LDA run on YAl3O6 in R3 finished: electron effective mass = 0.46 electron masses
GFN1-xTB (tight binding) run on B4N3P in Cm, +3.6% [010]/[100] shear strain (remark: doubtful) finished: electron effective mass = 1.68 electron masses
MACE-MPA-0 (machine-learned potential) run on Sr2ZrPbO6 in P4/mmm (remark: without LO-TO splitting) finished: highest zone-center phonon = 701 cm⁻¹
PBEsol run on SnGe in C2/m finished: calculated band gap = 0.00 eV
r²SCAN run on VTi3Si4 in Pmmm, (001) biaxial strain, ε = +0.5% finished: volume = 14.1 Å³ per atom
PBEsol run on Co2Ni3Cu2 in Cm finished: formation energy = 0.05 eV per atom
PBE run on Zn4TeSe3 in P-43m, P = 8 GPa finished: electron effective mass = 0.12 electron masses
PBEsol run on TiIr3O8 in Cmmm, -1% uniaxial deformation along [001] finished: lattice constant a = 6.413 Å, lattice constant b = 6.445 Å, lattice constant c = 6.147 Å, density = 9.837 g/cm³, mean distance to the nearest neighbour = 1.957 Å, shortest distance from Ti to its first shell of neighbours = 1.952 Å
SevenNet-0 (machine-learned potential) run on ScTaC2 in R-3m finished: formation energy = -0.76 eV per atom
PBE run on CsHfF3 in Pm-3m (remark: doubtful: it includes the strain energy of another functional's geometry) finished: formation energy = -2.28 eV per atom
PBE run on ZrNbN2 in P4/mmm finished: density of states within about 0.4 eV of the Fermi level = 0.425 states/eV per atom
r²SCAN run on TaW2MoP4 in Amm2 finished: density of states within about 0.2 eV of the Fermi level = 0.363 states/eV per atom
PBE0 run on Al3As2Sb in P3m1 finished: calculated band gap = 2.09 eV
LDA run on Pd2Ir2GeSi in P-6m2 finished: calculated band gap = 0.00 eV
PBEsol run on hexagonal CsMgCl3 in P63/mmc finished: hole mass (harmonic mean over directions) = 2.275 m_e
PBEsol run on CdHfO3 in R3c finished: formation energy = -2.61 eV per atom